Calculated properties

Crystal  Space group  Functional  Number of 4d electrons per rhodium atom in filled states  Rh 4d-band center vs. EF (occupied states) [eV]  Number of 2p electrons per boron atom in filled states  B 2p-band center vs. EF (occupied states) [eV]
BeRh5Mg2B2  P4/mbm  r2SCAN  8.4  -2.79  2.4  -4.63